Calculated properties

Crystal	Symmetry	Functional	Lowest direct band-to-band transition energy minus band gap in DD-r2SCANH [eV]
CsHS	I4/m	DD-r²SCANH with spin-orbit coupling	0.00
AgSScSe	R3m	DD-r²SCANH with spin-orbit coupling	0.79
AlIn2N3	Cmc21	DD-r²SCANH with spin-orbit coupling	0.00
AlNOZn	Pmc21	DD-r²SCANH with spin-orbit coupling	0.44